First-principles data

1. SnCo₄S₈ (F-43m), (100) facet, treated as non-magnetic: DFT (r2SCAN) VBM depth below vacuum 5.66 eV
2. monoclinic cobalt metagermanate, (110) facet: DFT (r2SCAN) VBM depth below vacuum 5.59 eV
3. NiGd₂BaO₅ (Immm), (010) facet: r2SCAN+U VBM depth below vacuum 5.49 eV
4. CsAlO₂ (cesium aluminate) (Fd-3m), (111) facet: DFT (r2SCAN) VBM depth below vacuum 2.96 eV
5. rock-salt BaTe (Fm-3m), (100) surface: r2SCAN+rVV10 VBM depth below vacuum 4.52 eV; vs observed: BaTe (cubic, Fm-3m): ionisation energy 4.8 eV (298 K, photoelectric threshold)
6. BiIn₂P (I-42d), (110) facet: DFT (r2SCAN) VBM depth below vacuum 4.78 eV
7. YKTe₂ (R-3m), (10-14) facet: r2SCAN+rVV10 VBM depth below vacuum 4.80 eV
8. ScO₂ (scandium dioxide) (C2/m), (11-1) facet: r2SCAN+rVV10 VBM depth below vacuum 5.76 eV
9. orthorhombic perovskite yttrium scandate, (112) facet: DFT (r2SCAN) VBM depth below vacuum 6.41 eV
10. Sb2TeSe2 (C2/m), (100) surface: r2SCAN+rVV10 VBM depth below vacuum 5.11 eV
11. SrO₂ (strontium peroxide) (Immm), (201) facet: DFT (r2SCAN) VBM depth below vacuum 3.97 eV
12. β-arsenic telluride, (0001) facet: r2SCAN+rVV10 VBM depth below vacuum 4.99 eV
13. B₄C (boron carbide) (Cm), (010) facet: r2SCAN+rVV10 VBM depth below vacuum 5.56 eV
14. cubic barium fluoride (Fm-3m), (111) facet: DFT (r2SCAN) VBM depth below vacuum 7.63 eV
15. C₁₂H₇O₃F (P-1), (011) facet: r2SCAN+rVV10 VBM depth below vacuum 5.62 eV
16. Ga₂GeSe (I-42d), (110) facet: r2SCAN+rVV10 VBM depth below vacuum 5.07 eV
17. S₂N₂ (disulfur dinitride) (P2₁/c), (011) facet: r2SCAN+rVV10 VBM depth below vacuum 6.63 eV
18. AgCs₂F₆ (I4/mmm), (101) facet: DFT (r2SCAN) VBM depth below vacuum 6.76 eV
19. Na2ZrGe2O7 (P-1), (1-10) surface: DFT (r2SCAN) VBM depth below vacuum 5.95 eV
20. Sr8Bi4O17 (Cm), (010) surface: DFT (r2SCAN) VBM depth below vacuum 3.28 eV
21. chalcopyrite BeGeP₂, (110) facet: DFT (r2SCAN) VBM depth below vacuum 5.64 eV
22. CdCN₂ (cadmium cyanamide) (R-3m), (01-12) facet: DFT (r2SCAN) VBM depth below vacuum 5.01 eV
23. Mg4Te3Se (P-4m2), (114) surface: DFT (r2SCAN) VBM depth below vacuum 6.11 eV
24. BaSrNBr (R-3m), (01-18) surface: r2SCAN+rVV10 VBM depth below vacuum 2.91 eV
25. SnCdSbP (I2₁2₁2₁), (001) facet: r2SCAN+rVV10 VBM depth below vacuum 5.08 eV
26. Al₂O₃ (alumina) (Cc), (010) facet: DFT (r2SCAN) VBM depth below vacuum 7.94 eV
27. V₂LiNaO₆ (C2/c), (110) facet: DFT (r2SCAN) VBM depth below vacuum 8.15 eV
28. P₄O₇Se (P-1), (01-1) facet: r2SCAN+rVV10 VBM depth below vacuum 6.64 eV
29. GaVO₄ (gallium vanadate) (P2/c), (111) facet: DFT (r2SCAN) VBM depth below vacuum 8.15 eV
30. GaMg₂AgS₄ (I-42m), (102) facet: DFT (r2SCAN) VBM depth below vacuum 5.87 eV
31. Ru₂Ba₅O₁₀ (P6₃/mmc), (11-20) facet: DFT (r2SCAN) VBM depth below vacuum 4.31 eV
32. orthorhombic barium chloride (Pnma), (011) facet: DFT (r2SCAN) VBM depth below vacuum 7.31 eV